DFT results

Ta<sub>5</sub>Si<sub>3</sub> (Fmmm), Pb<sub>Ta</sub> (11-fold site), 1 in 20 by PBEsol => ΔE<sub>sub</sub> 4.4 eV
α-CdP<sub>2</sub>, Au<sub>Cd</sub>, 1 in 8 by LDA (remark: doubtful: it includes the strain energy of another functional's geometry) => ΔE<sub>sub</sub> 0.8 eV
Cu3Si (C2/m), In substituting for Si, 1 in 8 by PBEsol => ΔE<sub>sub</sub> 0.6 eV
Ca<sub>2</sub>AgAl<sub>7</sub> (P-4m2), Cu<sub>Ag</sub>, 1 in 4 by SOGGA (remark: doubtful: it includes the strain energy of another functional's geometry) => ΔE<sub>sub</sub> 0.2 eV
ordered MoVS<sub>3.5</sub>Se<sub>0.5</sub> (P3m1), Sc<sub>Mo</sub> (site 1 of 2), 1 in 6 by r2SCAN+D3(BJ) (remark: doubtful: it includes the strain energy of another functional's geometry) => ΔE<sub>sub</sub> 0.0 eV
V<sub>3</sub>Ga<sub>2</sub>C (P4<sub>1</sub>32), In<sub>Ga</sub>, 1 in 8 by N12 (remark: doubtful: it includes the strain energy of another functional's geometry) => ΔE<sub>sub</sub> 1.6 eV
zinc-blende MgSe (F-43m), Te<sub>Mg</sub>, 1 in 27 by AM05 (remark: doubtful: it includes the strain energy of another functional's geometry) => ΔE<sub>sub</sub> 3.7 eV
TaNi<sub>14</sub>Ga (P4/mmm), Fe<sub>Ni</sub> (site 1 of 5), 1 in 28 by PET-OMat-S (machine-learned potential) => ΔE<sub>sub</sub> -0.5 eV
Cr3Si-type Nb<sub>3</sub>Pt, Zr<sub>Pt</sub>, 1 in 8 by MS-PBEl (remark: doubtful: it includes the strain energy of another functional's geometry) => ΔE<sub>sub</sub> 2.2 eV
FePtPdCu (I-4m2), Co<sub>Pd</sub>, 1 in 8 by PBEsol => ΔE<sub>sub</sub> 0.4 eV
PtAg (Pmmn), Au<sub>Ag</sub>, 1 in 16 by r²SCAN (remark: doubtful: it includes the strain energy of another functional's geometry) => ΔE<sub>sub</sub> 0.1 eV
layered LiNbO<sub>2</sub>, Mg<sub>Nb</sub>, 1 in 8 by rev-vdW-DF2 (remark: doubtful: it includes the strain energy of another functional's geometry) => ΔE<sub>sub</sub> 1.6 eV